Within transition-state theory on HSE06-D3(BJ)//r2SCAN+rVV10, the reaction WF6 → WF5* + F* at a full inhibitor layer of aniline (bound by aniline + OH* → C6H6N* + H2O; 4.5 per nm²) on amorphous Al2O3 with 7.2 OH per nm² (1.11 nm² cell, gas at 10 Pa) (remark: not checked against measurements; a higher saddle may lie on the way; one patch of a glass that a learned potential made; the product can fall back, so it assumes a further step that takes 1 s; the slab has a lower form; with estimated vibrations) is found to have a log10 of the net rate per site in s⁻¹ at 250 °C, ignoring competing reactions of -35.7, a log10 of the net rate per site in s⁻¹ at 400 °C, ignoring competing reactions of -30.6 and a log10 of the net rate per site in s⁻¹ at 550 °C, ignoring competing reactions of -27.4.
Within r2SCAN+rVV10, a single Mo adatom on Ta(110) with 0.25 ML Pt substituted into the top layer (remark: the added element's arrangement is assumed) is found to have a shortest interatomic distance to Ta at the top of the lowest hopping barrier of 2.40 Å, an adatom height at the transition state of the easiest hop, relative to the clean surface's outermost atom of 1.86 Å, a Bader charge at the transition state of the lowest-barrier hop of -0.29 e and an absolute value of the Hirshfeld-projected spin moment on the adatom, easiest-hop TS of 1.34 μB.